At the hybrid DFT (HSE06) level, a Ge_Si-B_C pair in 4H-SiC (P6₃mc) (ground-state structure at each charge state q) (remark: not checked against measurements) shows a minimum principal component of the elastic dipole tensor for q = 0 (positive = expansive) of 4.3 eV, a second-largest principal component of the elastic dipole tensor for charge state 0 (positive if the defect expands the lattice) of 14.0 eV and a maximum eigenvalue of the elastic dipole tensor Pij for q = 0 (positive = expansive) of 14.4 eV.
According to DD-r2SCAN, Ca on Al's site next to Li on Al's site in wurtzite AlN (P63mc) (in its lowest form at each charge) (remark: not checked against measurements) has a minimum principal component of the elastic dipole tensor for q = 0 (positive = expansive) of 8.4 eV, a second-largest principal component of the elastic dipole tensor for charge state 0 (positive if the defect expands the lattice) of 19.9 eV and a maximum eigenvalue of the elastic dipole tensor Pij for q = 0 (positive = expansive) of 28.3 eV.
According to hybrid DFT (HSE06), a Zn_Ga-B_Ga pair in wurtzite GaN (ground-state structure at each charge state q) (remark: not checked against measurements) has a P_min (q = -1, EF at VBM), lowest principal value of the elastic dipole tensor Pij (P > 0 for expansion) of -16.2 eV, an intermediate principal double-force moment of the defect (elastic dipole, positive = expansive), charge -1, Fermi level at the top of the valence band of -14.1 eV and a maximum eigenvalue of the elastic dipole tensor Pij for q = -1 and EF = E_VBM (positive = expansive) of -12.9 eV.